We ran r²SCAN+rVV10 on diethylzinc adsorbed on a full inhibitor layer of butanethiol (bound by BuSH → C4H9S* + ½ H2; 5.6 per nm²) on clean (100)-oriented TiN surface (1.78 nm² surface unit cell) (remark: not checked against measurements; its electronic state is in doubt; the reference layer relaxed to a lower form) and found that its adsorption energy for molecular (undissociated) adsorption, negative if favorable is -0.42 eV.
We ran r²SCAN+rVV10 on HfCl4 adsorbed on a full inhibitor layer of 1-octanethiol (bound by OctSH → C8H17S* + ½ H2; 6.1 per nm²), less one molecule per cell, on bare (110) face of tungsten (1.48 nm² surface unit cell) (remark: not checked against measurements) and found that its adsorption energy for molecular (undissociated) adsorption, negative if favorable is -0.34 eV.
We ran ωB97M-V//r²SCAN+rVV10 on dicarbonyl(cyclopentadienyl)(ethyl)ruthenium adsorbed on a full inhibitor layer of bis(dimethylamino)dimethylsilane (bound by SiMe2(NMe2)2 + H* → SiC4H12N* + C2H7N; 2.1 per nm²), less one molecule per cell, on amorphous SiO2 with 4.1 OH per nm² (1.45 nm² cell) (remark: not checked against measurements; one patch of a glass that a learned potential made; the reference layer relaxed to a lower form; the slab has a lower form) and found that its adsorption energy for molecular (undissociated) adsorption, negative if favorable is -0.84 eV.
We ran ωB97M-V//r²SCAN+rVV10 on (cyclopentadienyl)trimethoxohafnium adsorbed on a full inhibitor layer of acetylacetone (enol) (bound by Hacac + OH* → C5H7O2* + H2O; 3.3 per nm²) on a-HfO2 slab with 6.7 surface OH per nm² (1.19 nm² surface unit cell) (remark: not checked against measurements; one patch of a glass that a learned potential made) and found that its adsorption energy for molecular (undissociated) adsorption, negative if favorable is -0.84 eV.
When H2 adsorbed on O-MoOF3* product of O-H* + MoOF4 → O-MoOF3* + HF on hydroxylated monoclinic ZrO2(-111) with 4.5 bridging OH/nm² (1.33 nm² surface unit cell) is calculated with optB88-vdW//r²SCAN+rVV10 (remark: not checked against measurements; includes a rearrangement of the surface), the adsorption energy for molecular (undissociated) adsorption, negative if favorable is -0.11 eV.
When RuO4 adsorbed on hydroxylated (0001) face of hexagonal La2O3 at an areal OH density of 10.0 nm⁻² (1.20 nm² surface unit cell) is calculated with optB88-vdW//r²SCAN+rVV10 (remark: not checked against measurements; an electron probably moves on adsorption; its electronic state is in doubt; the slab has a lower form; the surface has many forms, and lower ones may exist), the adsorption energy for molecular (undissociated) adsorption, negative if favorable is -0.97 eV.
We ran r²SCAN+rVV10 on bis(cyclopentadienyl)nickel adsorbed on a full inhibitor layer of (dimethylamino)trimethylsilane (bound by SiMe3(NMe2) → SiC5H14N* + ½ H2; 1.9 per nm²), less one molecule per cell, on bare (0001) face of ruthenium (1.57 nm² surface unit cell) (remark: not checked against measurements) and found that its adsorption energy for molecular (undissociated) adsorption, negative if favorable is -3.59 eV.
We ran optB88-vdW//r²SCAN+rVV10 on dicarbonyl(cyclopentadienyl)cobalt adsorbed on bare (111) face of copper (0.88 nm² surface unit cell) (remark: not checked against measurements; a structure isn't fully relaxed) and found that its adsorption energy for molecular (undissociated) adsorption, negative if favorable is -0.95 eV.
When H2 adsorbed on disordered RuO2 layer on Ru(0001), with 3.8 OH per nm² (a model of ruthenium's native oxide), carrying the product of O-H* + MoOCl4 → O-MoOCl3* + HCl (1.57 nm² surface unit cell) is calculated with optB88-vdW//r²SCAN+rVV10 (remark: not checked against measurements; its electronic state is in doubt; one patch of a glass that a learned potential made), the adsorption energy for molecular (undissociated) adsorption, negative if favorable is -0.11 eV.
When MoCl5 adsorbed on a full inhibitor layer of phenylphosphonic acid (bound by PhPO3H2 + OH* → PC6H6O3* + H2O; 3.6 per nm²) on amorphous Al2O3 with 7.2 OH per nm² (1.11 nm² cell) is calculated with r²SCAN+rVV10 (remark: not checked against measurements; includes a rearrangement of the surface; one patch of a glass that a learned potential made; the slab has a lower form), the adsorption energy for molecular (undissociated) adsorption, negative if favorable is -0.96 eV.
When tetrakis(dimethylamido)hafnium adsorbed on a full inhibitor layer of bis(dimethylamino)dimethylsilane (bound by SiMe2(NMe2)2 + H* → SiC4H12N* + C2H7N; 3.1 per nm²) on a-Ta2O5 slab with 4.7 surface OH per nm² (1.27 nm² surface unit cell) is calculated with HSE06-D3(BJ)//r²SCAN+rVV10 (remark: not checked against measurements; one patch of a glass that a learned potential made; the slab has a lower form), the adsorption energy for molecular (undissociated) adsorption, negative if favorable is -0.73 eV.
When H2O adsorbed on a full inhibitor layer of butanal (bound by butanal → C4H7O* + ½ H2; 5.4 per nm²) on bare (111) face of platinum (1.67 nm² surface unit cell) is calculated with r²SCAN+rVV10 (remark: this method missed its lab check on layers' densities and losses), the adsorption energy for molecular (undissociated) adsorption, negative if favorable is -0.24 eV.